DFT results

[ωB97M-V//ωB97X-D3(BJ)] gaseous Cd(OH), name: hydroxocadmium: energy change of the cation on relaxation from the neutral geometry = -0.07 eV, energy change of the anion on relaxation from the neutral geometry = -0.10 eV
[r2SCAN+rVV10] Ga-doped, O-deficient tetragonal ZrO2 (P42/nmc) with Ga on 6.25% of cation sites and compensating vacancies on 1.56% of O sites, zero stress, one Zr30Ga2O63 special quasirandom structure (SQS): effective CN of Ga = 4.0, average length of bonds to Ga = 1.893 Å, effective CN of Zr = 6.6, average length of bonds to Zr = 2.148 Å, effective CN of O = 3.2, average length of bonds to O = 2.130 Å
[r²SCAN] 4H-SiC in P63mc, C on Si's site next to F on C's site, 4H polytype, charge 0, Cs symmetry, local vibrational mode: the only one, mostly of atoms other than the defect's C and F, in a phonon gap (remark: its lab check passed, but had no case like this): ω_harm = 685 cm^-1, harmonic vibrational wavenumber after ¹²C → ¹³C isotopic substitution of the defect's C = 684 cm^-1
[r2SCAN ΔSCF on r2SCAN+rVV10 geometries] clean NiAl(110), F atom (bonded to W, and to Al of the surface; F-W 2.07 Å, F-surface Al 1.86 Å; one of 2 alike) of intact adsorbed WF6, at a coverage of 1.08/nm² (remark: not checked against measurements; partly dissociated, with a bond stretched by over 18%; may be in another magnetic state; at best metastable, as a reacted form is lower): F 1s binding energy shift relative to F bonded to W in gas-phase WF6 (work function of the adsorbate-free surface added) = -3.42 eV, F 1s initial-state shift vs. W-bound F in WF6(g), adsorbate-free surface work function added = -0.79 eV, screening term in ΔEB(F 1s) relative to W-bound F in WF6(g), with the adsorbate-free work function φ added to the Fermi-referenced EB = -2.63 eV
[ωB97M(2)//PBE0-D3(BJ)] gas-phase reaction HfCp(NMe2)3 + HF → HfCpF(NMe2)2 + HNMe2 (remark: not checked against measurements): reaction enthalpy at 298 K = -110.9 kJ/mol
[ωB97M-V//ωB97X-D3(BJ)] GaClBr2⁻(g) → GaBr2⁻(g) + Cl(g) (remark: not checked against measurements): 0 K dissociation energy = 2.87 eV
[r2SCAN with HSE06 band edges] alpha-Ga2O3 in R-3c, No. 167, copper on the gallium site, growth conditions chosen to minimise the dopant's formation energy, chemical potentials of -0.47 eV (Cu) and -3.53 eV (Ga) referenced to the elements (remark: not checked against measurements): formation energy in the +2 charge state with the Fermi level at the valence band maximum = -0.73 eV, formation energy in the +1 charge state with the Fermi level at the valence band maximum = -0.06 eV, formation energy in the 0 charge state with the Fermi level at the valence band maximum = 0.90 eV, formation energy in the -1 charge state with the Fermi level at the valence band maximum = 3.67 eV, formation energy in the -2 charge state with the Fermi level at the valence band maximum = 8.15 eV, formation energy (EF = Eg/2) = 0.90 eV
[r2SCAN+rVV10//rev-vdW-DF2] the reaction HCOOH* + Cl* → HCOO* + HCl* on W(110) (remark: the same calculation in rev-vdW-DF2 missed its lab check; a lower path, on which other bonds change too, may exist): reaction barrier referenced to the separately adsorbed reactants = 1.63 eV
[DD-PBE0] an O vacancy holding one H in amorphous In-Ga oxide (In:Ga = 1:1) (remark: a learned potential made the glass; not checked against measurements): standard deviation over sites of the reaction energy per H for filling the vacancy from H2 gas, charge state 0 empty and +1 filled, Fermi level at the CBM = 0.43 eV, standard deviation over sites of the reaction energy per H for filling the vacancy from H2 gas, charge state +2 empty and +1 filled, Fermi level at the CBM = 0.50 eV
[HSE] H_i point defect near the interface of a-Al2O3 on a-SiO2, d = 0.3 Å from interface 2 into a-SiO2, bonding: 1 O (q = +1), 1 Al (q = -1) (remark: one site in one model; its depth differs with its charge; this method missed its lab check): +1/-1 trap level above the valence band edge of amorphous Al2O3 = 3.85 eV, (+1/-1) charge transition level below the CBM of amorphous Al2O3 = 1.58 eV, +1/-1 trap level above the valence band edge of amorphous SiO2 = 4.34 eV, (+1/-1) charge transition level below the CBM of amorphous SiO2 = 3.13 eV
[RPBE ΔSCF on r2SCAN+rVV10 geometries] 0.5 ML O(3-fold hollow)/Mo(110)-(2×1), C atom (bonded to 3 H and C) of intact adsorbed BuOH, at a coverage of 0.89/nm² (remark: not checked against measurements; the hole is probably overscreened in this small cell): core-level C 1s binding-energy shift (relative to C bonded to 3 H and C in gaseous BuOH, after adding the adsorbate-free surface's work function) = -0.28 eV
[r²SCAN] polar Pca2₁ phase of Hf0.5Zr0.5O2 with 6.25 cat.% Si, (001)-oriented film at -3% epitaxial strain, biaxial, one Hf15Zr15Si2O64 special quasirandom structure, uniform switching through the Pbcm phase, oxygen ions passing through the cation planes (remark: the same calculation in r2SCAN+rVV10 missed its lab check; real films switch at far lower fields): intrinsic switching field from the maximum slope of the energy path, forward = 25.2 MV/cm, homogeneous-switching coercive field from the path's steepest slope, backward = 21.6 MV/cm